Computed values

With r2SCAN, we obtain for orthorhombic MnNiGe a G of 53 GPa and a Young's modulus E of 138 GPa.
Calculations on the (10-11) surface of SnAs3 [R-3m] with r2SCAN+rVV10 yield a surface energy of 0.57 J m⁻².
With HSE06, we obtain for Ca₄GaNbO₈ [P2₁/c, #14] a computed direct gap Eg^dir of 4.97 eV.
Calculations on Al₂CO [R3̄m, #166] with r2SCAN yield a ρ of 3.44 g/cc, a ΔE vs. competing phases of 85 meV per atom and a cohesive energy per atom of 5.83 eV atom⁻¹. As measured, Al2CO (wurtzite, P63mc) has a density of 3.09 g/cm³ (X-ray density).
Calculations on Cu₈Os(BC₂N₂)(BC₄N₄)₇(CN)N [P1, #1] with r2SCAN yield a ρ of 2.12 g/cc, a ΔE vs. competing phases of 544 meV per atom and a cohesive energy per atom of 5.71 eV atom⁻¹.
Calculations on Bi₁₄MoO₂₄ [P1, #1] with an optimally tuned hybrid (PBE-based, with a spin-orbit correction) yield a computed optimally tuned hybrid-functional separation between the lowest direct gap and the fundamental gap of 0.05 eV.
Calculations on a (100) slab of Fe₅Ga₃Ge₂ [C2/m, #12] with r2SCAN yield a surface energy of 0.96 J m⁻².
With r2SCANh, we obtain for η2-CuAl a ρ of 5.50 g/cc and a ΔE vs. competing phases of -16 meV per atom. In experiments on it, the density is 5.31 g/cm³ (η).
Calculations on HfTe₅ [Cmcm, #63] with r2SCAN+rVV10 yield a bulk modulus B0 of 25 GPa.
With r2SCAN+D4, we obtain for Ge₃As₂Te₆ [R3̄m, #166] a net magnetization of 0.00 μ_B/atom.
With r2SCAN+rVV10, we obtain for a (111) slab of BaSnS₃ [Pnma, #62] a surface energy of 0.60 J m⁻².
With r2SCAN, we obtain for a (112̄0) slab of CoNiSi₄ [R3̄m, #166] (NSP calculation) a surface energy of 1.73 J m⁻².